Q: What does r²SCAN give for a Zn atom (bonded to 4 O; 3.68 Å from the defect) at an O vacancy with one H 2.9 Å away (charge -1; as H on metal; the missing O was bonded to 1 In and 3 Zn; the metals nearest to the vacant site are Zn at 1.5 Å, Zn at 1.6 Å, Zn at 1.9 Å, In at 2.7 Å and In at 2.9 Å) in a-InZnO (In:Zn = 1:2) (remark: not checked against measurements; a learned potential made the glass; metals trap two of the electrons, and in HSE06 such forms are almost never as stable as charge +1; without the cell's charged background, about 0.2 eV higher per unit of positive charge; with the core hole its sign may differ)?
A: The initial-state Zn 1s binding-energy shift (relative to its element's mean in the defect-free film) is -0.06 eV and the initial-state Zn 1s binding-energy shift (relative to the same atom without the defect) is -0.15 eV.